Calculated properties

Calculations on tetragonal Rb3AlF6 in I4/mmm with r²SCAN0 yield a calculated lowest direct bandgap of 8.778 eV.

With r²SCAN, we obtain for tetragonal ScRhInAl4 in P4/mmm a mass per unit volume of 4.951 g/cm3, a mean NN distance of 2.649 Å, a cell length a of 4.268 Å, a unit cell dimension c of 6.822 Å and an average of the 12 shortest interatomic distances from the In site of 2.991 Å.

With WC, we obtain for monoclinic Ni2Cu4SnBi7 in Pm (remark: doubtful: it includes the strain energy of another functional's geometry) a formation energy of 0.07 eV/atom.

In experiments on unstrained MnRe2O8 (trigonal, P-3m1), a = 5.869, c = 6.076 Å. With r²SCAN+rVV10, we obtain for trigonal manganese(II) perrhenate in P-3m1 (+1.5% (0001) biaxial strain) (remark: not the ground state) a cell length a of 5.911 Å, a mean NN distance of 1.760 Å, a minimum first-shell coordination distance d_min of Mn of 2.110 Å and a largest Mn–ligand distance in the first coordination shell of 2.110 Å.

Calculations on rhombohedral Sc2Ti2Ir3 in R-3m with PBEsol+DMFT yield a maximum long-time d-shell magnetic moment in the paramagnetic phase of 0.016 Bohr magnetons, a largest instantaneous d-shell magnetic moment of 1.557 Bohr magnetons and a mass enhancement factor of 1.054.

With GGA-PBEsol, we obtain for tetragonal La6FeCoSn2 in I4mm (-3% strain along the [100] axis, no transverse cell relaxation) a mean NN distance of 2.752 Å, a minimum first-shell coordination distance d_min of Co of 2.572 Å and a largest Co–ligand distance in the first coordination shell of 2.606 Å.

With r²SCAN, we obtain for cubic NbNi3Te4 in P-43m an atomic volume of 23.8 Å³ per atom.

With vdW-DF-cx, we obtain for tetragonal Ta7Si in I4/mmm (remark: doubtful: it includes the strain energy of another functional's geometry) a formation energy of -0.05 eV/atom.

Calculations on rhombohedral ScHf3Co8 in R3m with DFT-LDA yield an electronic DOS in a window of about ±0.4 eV centered on the Fermi energy of 1.302 states/eV per atom.

With GW (G₀W₀@r²SCAN), we obtain for rhombohedral Ca3Sn2GeF18 in R32 a calculated lowest direct bandgap of 10.19 eV and a median of the energy distribution of optical transitions of 18.74 eV.

Calculations on Sr4BaS5 in I4/mmm with GGA-PBEsol yield an electron effective mass m* of 0.42 mₑ.

With GGA-PBEsol, we obtain for Na3SbS4 in I-43m a formation energy of -0.78 eV/atom.